Simulation summary

W6Mo [Fmmm] (+2% biaxial strain in the (010) plane, other dimensions held) was studied in EAM (force field), where its strain energy per atom equals 26.53 meV per atom and its average in-plane stress (tensile positive) equals 12.71 GPa.
Within MEAM (force field), Fe4Co3Ni [Im-3m] (-2% uniaxial strain along [111]) is found to have a strain energy per atom of 5.657 meV per atom and a σ (uniaxial, tension positive) of -8.033 GPa.
Within BLYP, trigonal Bi2SrO6 [No. 162] ([0001] axis strained by +3%, remaining dimensions unchanged) is found to have a strain energy per atom of 3.325 meV per atom and a σ (uniaxial, tension positive) of 2.004 GPa.
Within optB88-vdW, tetragonal Hg5Se4Te [No. 119] (uniaxial strain ∥ [100]: +1.5%) is found to have a strain energy per atom of 0.683 meV per atom and a σ (uniaxial, tension positive) of 0.458 GPa.
Heusler InNi2Mg (+1.5% equibiaxial strain in (001)) was studied in PBEsol (remark: doubtful: it includes the strain energy of another functional's geometry), where its strain energy per atom equals 4.311 meV per atom.
β-quartz SiO2 (-2% equibiaxial strain in (0001)) was studied in non-SCC DFTB (tight binding), where its strain energy per atom equals 4.477 meV per atom and its average in-plane stress (tensile positive) equals -2.744 GPa.
Hf3ZrC2N2 [C2/m] (+2.4% biaxial strain in the (001) plane, other dimensions held) was studied in PBE (remark: doubtful), where its strain energy per atom equals 25.04 meV per atom.
Within Stillinger-Weber (force field), trigonal Zn2SSe [No. 156] ([11-20] axis strained by +1.5%, remaining dimensions unchanged) is found to have a strain energy per atom of 1.736 meV per atom and a σ (uniaxial, tension positive) of 1.702 GPa.